Calculated properties

Ba1 Cu2 Ni1 (space group R3m, no. 160), (11-20) surface, thickness t = 6.3 Å by HSE -> N(E) within ~0.2 eV of EF 0.427 states/eV per atom
Mn2 S4 Ti1 (space group C2/m, no. 12) by LDA -> N(E) within ~0.2 eV of EF 0.696 states/eV per atom, DOS spin polarization near EF -14.35 %, largest single-site spin moment (m_max) 2.900 μB
Mo1 N2 Zr1 (space group Pnma, no. 62), (010) surface, thickness t = 7.6 Å by LDA -> N(E) within ~0.2 eV of EF 0.438 states/eV per atom
In1 Sc2 Zr1 (space group I4/mmm, no. 139), (100) surface, thickness t = 6.6 Å by GGA-PBEsol -> N(E) within ~0.2 eV of EF 1.806 states/eV per atom
Ag2 Al2 Cu1 (space group Imm2, no. 44), (010) surface, thickness t = 7.5 Å by r2SCAN+SOC -> N(E) within ~0.2 eV of EF 0.409 states/eV per atom
TiTaIr2 (space group P4/mmm) by GGA-PBEsol -> N(E) within ~0.2 eV of EF 0.625 states/eV per atom, average Fermi velocity 4.104 10⁵ m/s, Hill shear modulus 108.3 GPa, modulus of elasticity (Hill average) 287.5 GPa, C11 463.1 GPa, C12 139.9 GPa
Rh5 Si1 Zn4 (space group P4/mmm, no. 123), (110) surface, thickness t = 6.2 Å by r²SCAN -> N(E) within ~0.2 eV of EF 0.694 states/eV per atom
Bi1 La3 S2 (space group P-3m1, no. 164) by r²SCAN -> N(E) within ~0.2 eV of EF 0.474 states/eV per atom
N6 Ti1 Y5 (space group C2/m, no. 12), (010) surface, thickness t = 5.0 Å by LDA -> N(E) within ~0.2 eV of EF 0.307 states/eV per atom
Co2 Sb2 Sr1 (space group I4/mmm, no. 139), (101) surface, thickness t = 8.0 Å by GGA-PBEsol -> N(E) within ~0.2 eV of EF 0.901 states/eV per atom, DOS spin polarization near EF 0.24 %, largest single-site spin moment (m_max) 0.508 μB
Al5 Ir6 Zr1 (space group Cmmm, no. 65), (010) surface, thickness t = 12.5 Å by LDA -> N(E) within ~0.2 eV of EF 0.561 states/eV per atom
Mo1 Nb3 W4 (space group P4mm, no. 99), (110) surface, thickness t = 11.2 Å by HSEsol -> N(E) within ~0.2 eV of EF 0.574 states/eV per atom